We ran PBE+D3(BJ) on TiAsCl (P3m1, No. 156) ((0001) biaxial strain, ε = +3%) and found that its lowest ω_opt(Γ) (< 0 if imaginary) is 133.7 cm⁻¹.
When zinc-blende gallium(III) nitride (uniaxial ε_[111] = +1.5%, ε⊥ = 0) is calculated with Stillinger-Weber (force field), the lowest ω_opt(Γ) (< 0 if imaginary) is 854.6 cm⁻¹.
We ran r²SCAN on ordered Cs0.25K0.75 (Fm-3m, No. 225) and found that its lowest ω_opt(Γ) (< 0 if imaginary) is 44.98 cm⁻¹.
We ran SevenNet-l3i5+D3(BJ) (machine-learned potential) on PbCs2Cl3I3 (R3m, No. 160) and found that its lowest ω_opt(Γ) (< 0 if imaginary) is 12.42 cm⁻¹.